{"formula": "near-interfacial V_O (H added) in HfO2/Si(001)", "case": "1.1 Å inside the amorphous HfO2 layer from interface 1, the top (001) Si face", "xc": "r2SCAN", "remark": "one site in one model; not checked against measurements", "binding energy of H relative to a free H atom (positive if bound), charge state 0 before and after binding [eV]": 1.73, "BE relative to gas-phase atomic H (EF − EV = 0 in Si, positive = favorable binding) [eV]": 2.91, "H binding energy with respect to the isolated atom, Fermi energy at the centre of the Si band gap (positive if binding is favourable) [eV]": 2.53, "energy required to remove H as a free atom with EF at the bottom of the Si conduction band [eV]": 2.15}
{"formula": "B on Si's site with added H near the interface of pseudomorphic Si0.75Ge0.25 on Si(001)", "case": "3.4 Å on the silicon side of interface no. 1", "xc": "r2SCAN", "remark": "one site in one model; not checked against measurements", "energy gain upon attaching an isolated hydrogen atom with the electron chemical potential at the VBM of Si0.75Ge0.25 [eV]": 1.88, "Eb vs. free H atom (EF = Ev + Eg/2 in Si0.75Ge0.25, > 0 if bound) [eV]": 1.60, "Eb vs. free H atom (EF = Ec of Si0.75Ge0.25, > 0 if bound) [eV]": 1.31}
{"formula": "Fe_Ga + H near the interface of amorphous SiO2 on amorphous InGaZnO4", "case": "2.6 Å into the a-InGaZnO4 from interface 1", "xc": "HSE06", "remark": "one site in one model; includes a wider rearrangement of the stack; not checked against measurements", "binding energy of H relative to a free H atom (positive if bound), charge state +2 before and after binding [eV]": 5.09, "energy required to remove the H atom to a free atom, with the Fermi level at the VBM of amorphous InGaZnO4 [eV]": 5.63}
{"formula": "(V_O + H) near the interface of β-Ga2O3(-201) with overlying amorphous Al2O3", "case": "0.7 Å into the a-Al2O3 from interface 2", "xc": "r2SCAN", "remark": "one site in one model; a lower structure may be missing; the passivant doesn't stay bonded at the defect; its depth differs with its charge; not checked against measurements", "binding energy (positive if bound) relative to a free H atom (Fermi level at the VBM of β-Ga2O3) [eV]": 5.55, "binding energy (positive if bound) relative to a free H atom (Fermi level at mid-gap of β-Ga2O3) [eV]": 4.04}